r²SCAN predicts that LaPt3Be2 (P6/mmm) has a formation energy of -1.0 eV/atom.